Calculated properties

PBEsol gives Sr2CaS3 [P-3m1, #164] a V/N of 25.1 Å³ per atom.

PBEsol predicts that TiSi [Cmcm, #63] has an electronic DOS in a window of about ±0.2 eV centered on the Fermi energy of 0.376 states/eV per atom, an avg. Fermi velocity vF of 3.371 10⁵ m/s, an orientationally averaged unscreened plasma frequency of 3.060 eV and a ρ0λ averaged over transport directions of 22.57 10⁻¹⁶ Ω m².